GeC [P63mc], on the lattice of SiC by LDA (remark: doubtful: the pseudopotential, basis or grid may have caused an error) → theoretical band gap 2.45 eV
hexagonal lanthanum oxide, (0001)-plane biaxial strain: +1% by GW (G0W0@PBE) → theoretical band gap 5.05 eV; vs lab value: unstrained La2O3 (P-3m1): band gap = 5.5 eV
InCr3O4Cl4, 2D sheet, strained +0.75% along both in-plane axes by GGA-PBEsol → theoretical band gap 0.92 eV
aluminum tantalate (AlTaO4) [P2/c, #13] by MS2 → theoretical band gap 3.79 eV